Computed values

Task: estimate the HISS result for tetragonal Pd$_2$AgCu$_3$ (P4/mmm).
Answer: computed band-gap energy 0.00 eV

Q: What does PBEsol+DMFT give for tetragonal BaNiSnGe$_2$ (I4mm)?
A: The largest persistent d-electron local moment in the paramagnet is 0.046 μB, the largest instantaneous d-electron local moment is 0.975 μB and the quasiparticle mass renormalization is 1.117.

Q: What does vdW-DF2 give for In2Al2NP3 (Amm2) (-4.5% biaxial strain in the (001) plane)?
A: The lowest optical-branch frequency at the BZ center (negative for an imaginary mode) is 50.67 cm^-1.

Task: estimate the r2SCAN result for wurtzite GaN (P63mc) (-2.4% uniaxial strain along [1-100]).
Answer: unit-cell edge length a 3.139 Å, lattice parameter c 5.211 Å, density 6.155 g/cc, mean nearest-neighbor separation 1.934 Å, minimum distance from N to its nearest neighbors 1.934 Å and longest N bond length in the first coordination shell 1.954 Å
In experiments on unstrained GaN (P63mc), the density is 6.1 g/cm³ (298 K). In experiments on unstrained GaN (hexagonal, P63mc), a = 3.189, c = 5.185 Å.

Q: What does r2SCAN give for tetragonal FrTl$_2$NbS$_4$ (I$\bar{4}$2m) (+0.8% axial strain in the [110] direction) (remark: without LO-TO splitting)?
A: The ω$_{max}$(Γ) is 418 cm^-1.

Task: estimate the GW (G₀W₀@HSE06) result for trigonal BaPtSO$_6$ (P312).
Answer: computed min. direct gap 4.822 eV

Q: What does HISS give for Ag3SO4F (P-43m) (at 16 GPa)?
A: The computed band-gap energy is 3.47 eV.

Task: estimate the PET-OMat-S (machine-learned potential) result for La3FeNiAu2 (Cm) (remark: not the ground state).
Answer: S-wave velocity of the polycrystalline material 1.411 km/s and Debye temperature Θ$_D$ from the average sound velocity 163.1 K

Task: estimate the r2SCAN result for monoclinic K$_2$BaSrI$_6$ (C2/m).
Answer: hole effective mass (harmonic mean over directions) 1.259 m_0, highest Gamma-point phonon wavenumber of the calculated cell 130.8 cm^-1 and alloy formation enthalpy from the Cmcm parent compounds KSrI$_3$ and KBaI$_3$ 0.381 meV per atom

Q: What does BEEF-vdW give for cubic ScZn$_3$ (Fm$\bar{3}$m)?
A: The N(E) within ~0.2 eV of E$_F$ is 0.336 states/eV per atom and the average Fermi velocity is 7.251 10⁵ m/s.

Q: What does MS1 give for trigonal Ti$_3$V$_3$C$_4$Si$_2$ (P3m1) (remark: doubtful: it includes the strain energy of another functional's geometry)?
A: The enthalpy of formation is -0.65 eV atom⁻¹.

Q: What does PBEsol give for Cs2O8IBr (I-4m2) (+1.5% biaxial strain in the (001) plane)?
A: The lowest optical-branch frequency at the BZ center (negative for an imaginary mode) is -40.04 cm^-1, the ⟨ε$_∞$⟩ is 2.572, the n$_{avg}$ (long-wavelength limit, mean over directions) is 1.604 and the extraordinary minus ordinary refractive index is -0.004.